First-principles data

cyclo[C(C(CH)(CH3))CHCHC(CH3)(O)CHCH] adsorbed on Ru(10-11) by RPBE//rev-vdW-DF2 (remark: the same calculation in rev-vdW-DF2 missed its lab check) -> formation energy taking CH₄(g), H₂O(g) and H₂(g) as reference states 11.36 eV
N occupying the oxygen site in underdense a-InGaZnO₄ (ρ = 5.53 g cm⁻³), O site originally coordinated by two Zn (1.84, 1.87 Å) and one In (2.11 Å), Fermi level at the CBM, referenced to ½N₂ and ½O₂ by DD-PBE0 (remark: a learned potential made the glass; not checked against measurements, and a related check on crystals missed; one site in one model; may include the glass's own relaxation) -> formation energy at charge +1 5.57 eV, formation energy at charge -1 3.27 eV
CCHO on the (111) surface of molybdenum by optB88-vdW//rev-vdW-DF2 (remark: the same calculation in rev-vdW-DF2 missed its lab check) -> formation energy taking CH₄(g), H₂O(g) and H₂(g) as reference states 1.01 eV